DFT results

When Mn2Pd3Ni (space group C2/m, no. 12) is calculated with DFT (r2SCAN), the magnetization M is 1.6 μB/atom.